First-principles data

Within r2SCAN meta-GGA, ordered Ga₀.₂₅Al₀.₇₅As₀.₅P₀.₅ (P3m1, No. 156) is found to have a density of 3.476 g/cm³, an avg. NN distance r_NN of 2.395 Å, an a of 3.931 Å, a cell parameter along the c axis of 12.94 Å and an average of the 4 shortest interatomic distances from the P site of 2.389 Å.
Within r2SCAN meta-GGA, RuAg (P3m1, No. 156) is found to have a density of 11.26 g/cm³, an avg. NN distance r_NN of 2.677 Å, an a of 2.748 Å, a cell parameter along the c axis of 14.13 Å and an average of the 12 shortest interatomic distances from the Ag site of 2.829 Å.
Within r2SCAN meta-GGA, Ru₃IrGa₄ (Im3̄m, No. 229) is found to have a density of 11.84 g/cm³, an avg. NN distance r_NN of 2.603 Å, an a of 6.010 Å, an average distance from Ir to its 8 nearest neighbors of 2.603 Å and an average distance from Ru to its 8 nearest neighbors of 2.603 Å.
Within r2SCAN meta-GGA, Mg2Sc6C (Fm-3m) is found to have a density of 2.776 g/cm³, an avg. NN distance r_NN of 2.482 Å, an a of 9.247 Å and an average of the 6 shortest interatomic distances from the C site of 2.257 Å.